## cubic TiBaO$_{3}$
SevenNet-0+D3(BJ) (machine-learned potential) results
energy relative to the P63/mmc structure: -3.17 meV/atom

## Ti3PtSi4 [Pm], +1% uniaxial strain along [001]
PBEsol results
volume: 15 Å³ per atom

## SnPbI$_{6}$, ultrathin sheet, +1.2% in-plane biaxial strain
LDA results
calculated smallest direct gap: 0.974 eV

## HgZn4As3 [P4/mmm]
PET-OMAD-S (machine-learned potential) results
elastic constant C11: 81.95 GPa
elastic constant C12: 15.50 GPa
elastic constant C13: 28.69 GPa
elastic constant C33: 47.86 GPa
elastic constant C44: -0.92 GPa

## Al$_{11}$RhTa$_{4}$ [C222, orthorhombic]
LAK results
density of states within about 0.4 eV of the Fermi level: 0.355 states/eV per atom

## Co$_{3}$Ru [C2/m, monoclinic], constrained to the FeCo$_{3}$ lattice
PBE results
calculated band gap: 0.0 eV

## PbHgNa$_{2}$Li$_{4}$ [P4/mmm, tetragonal], ε$_{biax}$ = +1.6% in the (001) plane
SCAN results
density of states within about 0.2 eV of the Fermi level: 0.434 states/eV per atom
energy relative to the unstrained cell: 0.778 meV/atom
mean in-plane stress, positive in tension: 0.508 GPa

## MoWSe$_{2}$Te$_{2}$ [P3m1, trigonal]
rev-vdW-DF2 results
volume: 23 Å³ per atom

## Cd$_{2}$AgCCl [P4/mmm, tetragonal], shear strain of +2.25% between the [100] and [001] directions
r²SCAN results
energy relative to the unstrained cell: 0.552 meV/atom
shear stress: 0.425 GPa

## Nb2TaGeO8 [Pmm2], at 8 GPa
PBEsol results
calculated band gap: 0.0 eV

## TeMoN$_{2}$Br$_{2}$ [P$\bar{6}$m2, hexagonal]
PBE results
remark: doubtful
net moment: 0.1 μB per atom

## Sn$_{3}$CuZr$_{5}$ [P6$_{3}$/mcm, hexagonal], uniaxial [11$\bar{2}$0] strain of -3%
PET-OMAD-S (machine-learned potential) results
energy relative to the unstrained cell: 10.44 meV/atom
uniaxial stress, positive in tension: -5.557 GPa

## La$_{2}$O$_{2}$Se [P$\bar{3}$m1, trigonal], (10$\bar{1}$0) in-plane biaxial strain of +1%, no out-of-plane cell relaxation
HSE06@PBE results
calculated smallest direct gap: 3.875 eV

## Ge5SSe2Te2 [Cm], -1.5% biaxial strain in the (001) plane
PBEsol results
longest distance from Ge to its first shell of neighbours: 3.036 Å
strain normal to the (001) plane: 1.252 %

## Co$_{3}$W [Pm$\bar{3}$m, cubic]
optB88-vdW results
elastic constant C12: 205.4 GPa
elastic constant C44: 186.8 GPa
largest spin moment on one atom: 0.285 μB
Poisson's ratio (Hill average): 0.271
longitudinal speed of sound in a polycrystal: 6.081 km/s
transverse speed of sound in a polycrystal: 3.410 km/s

## C, sheet, +1.2% biaxial strain in its plane
TPSS results
work function: 4.2 eV

## In$_{3}$Zr [Pm$\bar{3}$m, cubic]
r2SCAN+rVV10 results
bulk modulus: 85 GPa

## Si$_{2}$GeSn [Pmm2, orthorhombic], ε$_{biax}$ = -0.8% in the (001) plane
PBEsol results
volume: 24 Å³ per atom

## InAl$_{3}$N$_{2}$As$_{2}$ [P3m1, trigonal], P3m1 site ordering, fraction of unlike pairs = 6%
PBE results
density: 4.378 g/cm³
mean distance to the nearest neighbour: 2.123 Å
lattice constant a: 3.645 Å
lattice constant c: 24.64 Å

## NbTaLi$_{2}$O$_{6}$ [R3, rhombohedral]
vdW-DF-C09 results
remark: doubtful
mean electron mass: 1.30 electron masses

## Cu$_{3}$Ni [R$\bar{3}$m, rhombohedral], ε$_{biax}$ = +0.5% in the (0001) plane
PBE results
lattice constant a: 2.547 Å
lattice constant c: 24.85 Å
density: 8.895 g/cm³
mean distance to the nearest neighbour: 2.525 Å
shortest distance from Cu to its first shell of neighbours: 2.518 Å
longest distance from Cu to its first shell of neighbours: 2.563 Å

## Ti$_{2}$Hf$_{2}$Mn$_{2}$Si$_{5}$ [Ibam, orthorhombic]
PBE results
volume: 15 Å³ per atom

## InB$_{4}$Sb$_{5}$ [R3m, rhombohedral]
MACE-MPA-0 (machine-learned potential) results
remark: without LO-TO splitting
top optical phonon: 492 cm⁻¹

## Sn$_{2}$Ge$_{2}$SeTe$_{3}$ [Cm, monoclinic], uniaxial [001] strain of +1.5%
PBE results
calculated band gap: 0.2 eV